r²SCAN gives the yttrium gallium sulfide Y3GaS6 in Cmc2_1 an enthalpy of formation of -2.02 eV atom⁻¹.

r²SCAN+rVV10 gives Li2 O13 Si6 in C2 an enthalpy of formation of -2.93 eV atom⁻¹.

r²SCAN predicts that Ca5Ga5Si3H2 in R3m has an enthalpy of formation of -0.55 eV atom⁻¹.

r²SCAN+rVV10 predicts that KZnSn in P63/mmc has an atomic volume of 31.6 Å^3/atom.